Calculated properties

interstitial H near the interface of SiO2 on 4H-SiC(1-100), 1.8 Å into the 4H-SiC from interface 2, bonded to 1 Si at charge +1, bonded to 1 Si at charge -1 by hybrid DFT (HSE06) (remark: one site in one model; involves a charge that breaks a bond of the interface's own; the defect moves or rebonds away from this site) -> total spin magnetic moment (q = 0) 1 μ_B, nearest-neighbor distance of the H atom, to Si, charge state 0 1.440 Å, net atomic charge on the H atom from IAO population analysis, charge state 0 -0.14 e, maximum on-site spin moment from Hirshfeld partitioning, on C, charge state 0 0.56 μ_B